We ran ωB97X-D3(BJ) on gaseous PH(NEt2)2⁺ (doublet, cation of: bis(diethylamino)phosphine) and found that its lowest Hirshfeld spin population on one diethylamido ligand is 0.07 and its highest Hirshfeld spin population on one diethylamido ligand is 0.45.